At the revPBE level, SnSi4 (space group R-3m) (ε_biax = -2.4% in the (10-10) plane) shows a calculated band gap of 0.00 eV. According to SevenNet-l3i5 (machine-learned potential), MgIn3 (space group P4/mmm) (started as Cmmm) has a mean atomic volume of 25.6 Å^3/atom.